Computed values

Within rev-vdW-DF2//r²SCAN+rVV10, bis(ethylcyclopentadienyl)ruthenium adsorbed on a full inhibitor layer of (dimethylamino)trimethylsilane (bound by SiMe3(NMe2) + H* → SiC3H9* + C2H7N; 2.0 per nm²), less one molecule per cell, on β-Si₃N₄(0001) surface terminated with 6.0 OH nm⁻² and 6.0 NH nm⁻² (1.50 nm² surface unit cell) (remark: not checked against measurements; the slab has a lower form) is found to have a molecular adsorption energy (negative if bound) of -0.99 eV.
Bis(acetylacetonato)dicarbonylruthenium adsorbed on a full inhibitor layer of (dimethylamino)trimethylsilane (bound by SiMe3(NMe2) + H* → SiC3H9* + C2H7N; 2.8 per nm²), less one molecule per cell, on amorphous SiO2 with 4.1 OH per nm² (1.45 nm² cell) was studied in optB88-vdW//r²SCAN+rVV10 (remark: not checked against measurements; crowded by its periodic images; one patch of a glass that a learned potential made; the slab has a lower form), where its molecular adsorption energy (negative if bound) equals -1.00 eV.
Within optB88-vdW//r²SCAN+rVV10, bis(ethylcyclopentadienyl)ruthenium adsorbed on a-Al₂O₃ with a surface OH coverage of 7.2 per nm² (1.11 nm² surface unit cell) (remark: not checked against measurements; includes a surface proton's move; one patch of a glass that a learned potential made; the slab has a lower form) is found to have a molecular adsorption energy (negative if bound) of -1.34 eV.
Tetrakis(dimethylamido)hafnium adsorbed on a full inhibitor layer of 1-hexyne (bound by BuCCH → C6H9* + ½ H2; 6.3 per nm²), less one molecule per cell, on bare ruthenium(0001) (1.57 nm² surface unit cell) was studied in rev-vdW-DF2//r²SCAN+rVV10 (remark: not checked against measurements), where its molecular adsorption energy (negative if bound) equals -0.51 eV.
MoCl5 adsorbed on a full inhibitor layer of butylphosphonic acid (bound by BuPO3H2 → PC4H10O3* + H*; 3.8 per nm²) on clean TiSi₂(001) with the C54 structure (1.57 nm² surface unit cell) was studied in rev-vdW-DF2//r²SCAN+rVV10 (remark: not checked against measurements; includes a rearrangement of the surface; the adsorbed precursor is ionized, so this holds only at about one per cell; the slab has a lower form), where its molecular adsorption energy (negative if bound) equals -1.55 eV.
Within rev-vdW-DF2//r²SCAN+rVV10, HfCl4 adsorbed on a full inhibitor layer of HCOOH (bound by HCOOH → CHO2* + ½ H2; 7.4 per nm²) on bare tungsten(110) (1.48 nm² surface unit cell) (remark: not checked against measurements) is found to have a molecular adsorption energy (negative if bound) of -1.43 eV.
HfCl4 adsorbed on a full inhibitor layer of acetylacetone (enol) (bound by Hacac → C5H7O2* + ½ H2; 3.4 per nm²) on bare TiN(100) (1.78 nm² cell) was studied in r²SCAN+rVV10 (remark: not checked against measurements), where its molecular adsorption energy (negative if bound) equals -0.39 eV.
MoO2Cl2 adsorbed on a full inhibitor layer of 1,2,4-triazole (bound by triazole → C2H3N3*; 2.6 per nm²) on bare molybdenum(110) (1.54 nm² surface unit cell) was studied in optB88-vdW//r²SCAN+rVV10 (remark: not checked against measurements), where its molecular adsorption energy (negative if bound) equals -2.56 eV.
HfCl4 adsorbed on a full inhibitor layer of butanethiol (bound by BuSH + OH* → C4H9S* + H2O; 3.0 per nm²), less one molecule per cell, on hydroxylated monoclinic ZrO2(-111), with 4.5 bridging OH per nm² (1.33 nm² cell) was studied in ωB97M-V//r²SCAN+rVV10 (remark: not checked against measurements), where its molecular adsorption energy (negative if bound) equals -3.01 eV.
Within ωB97M-V//r²SCAN+rVV10, Si2H6 adsorbed on Si0.5Ge0.5(100)-(2×1), with one H on each dimer atom (1.22 nm² cell) (remark: not checked against measurements; one random arrangement of the alloy) is found to have a molecular adsorption energy (negative if bound) of -0.50 eV.
MoCl5 adsorbed on a full inhibitor layer of butylphosphonic acid (bound by BuPO3H2 → PC4H10O3* + ½ H2; 5.4 per nm²) on bare copper(111) (1.48 nm² surface unit cell) was studied in rev-vdW-DF2//r²SCAN+rVV10 (remark: not checked against measurements; the adsorbed precursor is ionized, so this holds only at about one per cell), where its molecular adsorption energy (negative if bound) equals -0.75 eV.
Within optB88-vdW//r²SCAN+rVV10, tricarbonyl(trimethylenemethane)ruthenium adsorbed on amorphous Ta2O5 with 4.7 OH per nm² (1.27 nm² cell) (remark: not checked against measurements; one patch of a glass that a learned potential made; the slab has a lower form) is found to have a molecular adsorption energy (negative if bound) of -1.06 eV.
Within optB88-vdW//r²SCAN+rVV10, trimethoxy(propyl)silane adsorbed on Cu2O(100) with 5.6 bridging OH per nm² (a model of copper's native oxide) (1.43 nm² cell) (remark: not checked against measurements) is found to have a molecular adsorption energy (negative if bound) of -1.18 eV.
(cyclopentadienyl)tris(dimethylamido)hafnium adsorbed on a full inhibitor layer of 1,3-dimethylimidazol-2-ylidene (bound by IMe + H* → C5H9N2*; 0.8 per nm²) on a-HfO₂ with a surface OH coverage of 6.7 per nm² (1.19 nm² surface unit cell) was studied in rev-vdW-DF2//r²SCAN+rVV10 (remark: not checked against measurements; it binds more strongly between the inhibitors; one patch of a glass that a learned potential made), where its molecular adsorption energy (negative if bound) equals -1.04 eV.
Within ωB97M-V//r²SCAN+rVV10, Ge2H6 adsorbed on Cl-terminated Si(100)-(2×1), one Cl per surface dimer atom (1.18 nm² surface unit cell) (remark: not checked against measurements) is found to have a molecular adsorption energy (negative if bound) of -0.29 eV.